Compound & System & Functional & Isotropic hyperfine parameter A$_{iso}$ of ¹⁴N [MHz] & ¹⁴N anisotropic hyperfine constant b (A∥ = a + 2b) [MHz] & N↑ − N↓ in the atom's Voronoi cell [electrons] \\
\hline
2H-aluminum nitride & Be-Mg pair (Be$_{\mathrm{Al}}$–Mg$_{\mathrm{Al}}$), charge -1, spin 1/2, about Cs symmetry, nucleus: N with 4 Al at 1.88 to 1.90 Å, 2.92 Å from the atom with the most spin, mean of 2 alike & PBEsol on HSE06 geometries & 0.99 & 1.97 & 0.036 \\